Calculated properties

formula	symmetry	case	functional	remark	CBM effective mass [m_e]
YSc2InGa2N6	Cm	-	DFT-r2SCAN	-	0.47
Mo2S3Te	Cm	isolated sheet, 1 layer	PBE+D3(BJ)	-	0.63
Mg8ZnCdO10	C2/m	-	revPBE	-	0.33
cubic aluminum trifluoride	-	-	vdW-DF-cx	-	0.61
Al3PAs2	Imm2	-	LAK	doubtful	0.34
In4AlP2As3	I-4m2	-	PBE+D3	-	0.04
InGaAlAs3	Imm2	-	PBEsol+SOC	-	0.03
MgZnBr4	C2/m	-	PBEsol+D3(BJ)	-	0.32
24H-cadmium(II) iodide	-	isolated sheet, 4 layers	PBE+D3(BJ)	-	0.61
B12GeC2	Cm	-	DFT (LDA)	doubtful	0.45
MgSn5O6	Pm	-	revTPSS	-	0.38
Li4SO3	P3m1	-	DFT-r2SCAN	doubtful: the gap is so narrow that the bands may be inverted	0.60
SrCaBrCl3	R3m	-	rev-vdW-DF2	-	0.35
Mg2Zn4S3Te3	Cm	-	vdW-DF-C09	-	0.18
Cd2SSe	P3m1	-	DFT-PBE	-	0.09
HfGeSi4N8	Pm	-	GFN1-xTB (tight binding)	doubtful	7.68